Simulation summary

β-Si3N4(10-10) with 4.5 NH2 and 4.5 NH per nm², Si atom (bonded to 2 H and 2 Cl, and to 2 N of the surface) of intact adsorbed SiH2Cl2, coverage 0.76 per nm²
functional: r²SCAN on r²SCAN+rVV10 geometries
Bader atomic charge q(Si) in the electronic ground state: 2.80 e
final-state partial charge on Si from Bader analysis, including the charge of the core hole: 2.08 e
extra electrons in the adsorbate's Bader volumes with the core hole relative to the ground state (overestimate of charge transfer): 0.46